First-principles data

We ran r2SCAN molecular dynamics on one impact of a neutral 5 eV F atom on F-passivated 2×1 Si(100) surface with each dimer atom capped by a single F (normal incidence at 0 K, aimed 0.1 Å off the highest Si, the path missing an F 1.5 Å above the top by 0.59 Å and a top-level Si by 0.10 Å, z measured downward from the host's highest atom, negative above it) (remark: the total energy wasn't well conserved; one trajectory, not a mean) and found that its E$_{kin}$ of the slab at 459.1 fs is 2.98 eV.